Computed values

otherwise H-saturated Si(110) surface, loss peak (mostly the Si-H stretch of SiH bonded to three Si; the higher in wavenumber of 2 such) in the infrared difference spectrum (after less before, reacting groups only, field normal to the surface, 20 cm-1 line width) of the step SiH2Cl* → SiH* + HCl(g) (at two bonded surface atoms (Si-SiH2Cl and Si-H)), 1.3 nm² surface cell by r2SCAN+rVV10 (remark: the product may have lower forms) -> harmonic wavenumber 2169 cm⁻¹
monoclinic HfO2 (P21/c), Nb on Hf's site next to interstitial H, charge +1, C1 symmetry, local vibrational mode: the highest of 2, mainly a stretch of O-H by r2SCAN -> harmonic wavenumber 3449 cm⁻¹, harmonic frequency with the defect's H replaced by D 2509 cm⁻¹, harmonic LVM frequency with one ¹⁶O located 0.98 Å from the defect H replaced by ¹⁸O 3438 cm⁻¹
amorphous SiO2 with 4.1 OH per nm², band of the C-H stretch of CH3 bonded to N (the lower in wavenumber of 2 such; 2 modes per cell) at the reacting site after the step O-H* + SiMe2(NMe2)2 → O-SiMe(NMe2)2* + CH4, 1.5 nm² cell by rev-vdW-DF2 (remark: such values missed their lab check in r2SCAN+rVV10; one small patch, and a learned potential made the glass; the product may have lower forms) -> harmonic vibrational frequency (intensity-weighted average) 2872 cm⁻¹
SH/H-terminated Ge(100)-(2×1) (one of each per dimer, all SH on the same side of the dimer row), band of the Ge-S stretch of SH bonded to Ge (mixed with the motion of the slab's own bonds; 4 modes per cell), 1.3 nm² surface cell by r2SCAN+rVV10 -> harmonic vibrational frequency (intensity-weighted average) 382 cm⁻¹, harmonic band position after H → D exchange 373 cm⁻¹
cubic In2O3, substitutional P impurity at the In site (P_In), charge +2, C2 symmetry, local vibrational mode: the highest of 4 by HSE06 at r2SCAN's lattice (remark: its lab check passed, but had no case like this) -> harmonic wavenumber 994 cm⁻¹
gaseous TaO2F, name: fluorodioxotantalum by ωB97X-D3(BJ) -> harmonic wavenumber of normal mode 1 of 6 in order of increasing frequency 174 cm⁻¹, harmonic wavenumber of normal mode 2 of 6 in order of increasing frequency 225 cm⁻¹, harmonic wavenumber of normal mode 3 of 6 in order of increasing frequency 332 cm⁻¹, harmonic wavenumber of normal mode 4 of 6 in order of increasing frequency 655 cm⁻¹, harmonic wavenumber of normal mode 5 of 6 in order of increasing frequency 963 cm⁻¹, harmonic wavenumber of normal mode 6 of 6 in order of increasing frequency 1031 cm⁻¹
sapphire (Al2O3), H interstitial (H_i), charge +1, C1 symmetry, local vibrational mode: the highest of 3, mainly a stretch of O-H by HSE06 at r2SCAN's lattice (remark: rough, as the stretch pulls hard on its neighbours) -> harmonic wavenumber 3223 cm⁻¹
β-Si3N4(0001) with 6.0 NH2/nm² and 6.0 NH/nm², band of the rock of NH2 bonded to Si (one mode per cell) at the reacting site after the step N-H* + SiMe2(NMe2)2 → N-SiMe2(NMe2)* + HNMe2, 1.5 nm² surface cell by r2SCAN+rVV10 (remark: such values missed their lab check in r2SCAN+rVV10; the product may have lower forms) -> harmonic wavenumber 904 cm⁻¹, harmonic band position after H → D exchange 724 cm⁻¹
4H-SiC(0001) with one Si–H bond at every outermost Si atom, band of the bend of SiH bonded to three C (10 modes per cell) at the reacting site before the step Si-H* + HfCl4 → Si-HfCl3* + HCl, 1.0 nm² surface cell by PBEsol -> harmonic vibrational frequency (intensity-weighted average) 733 cm⁻¹
gaseous COS⁺, doublet, cation of: carbonyl sulfide by ωB97X-D3(BJ) -> harmonic wavenumber of normal mode 1 of 4 in order of increasing frequency 418 cm⁻¹, harmonic wavenumber of normal mode 2 of 4 in order of increasing frequency 477 cm⁻¹, harmonic wavenumber of normal mode 3 of 4 in order of increasing frequency 726 cm⁻¹, harmonic wavenumber of normal mode 4 of 4 in order of increasing frequency 2211 cm⁻¹
amorphous InGaZnO4 with 6.9 OH/nm², band of the O-H stretch of hydrogen-bonded OH bonded to In and Zn (one mode per cell), 1.2 nm² surface cell by PBEsol (remark: such values missed their lab check in r2SCAN+rVV10; one small patch, and a learned potential made the glass) -> harmonic wavenumber 3444 cm⁻¹
zinc-blende Si0.5Ge0.5 (No. 216), B interstitial (B_i), an ordered alloy, charge -1, Cs symmetry, local vibrational mode: the 3rd highest of 5 found about its light atoms by r2SCAN (remark: the defect has a further local mode, which wasn't calculated; may depend on the cell's size and k-points) -> harmonic wavenumber 517 cm⁻¹, harmonic wavenumber ν̃ after ¹¹B → ¹⁰B isotope substitution of the defect boron atom 538 cm⁻¹, ω_harm (²⁸Si → ³⁰Si at one Si 2.06 Å from defect B) 516 cm⁻¹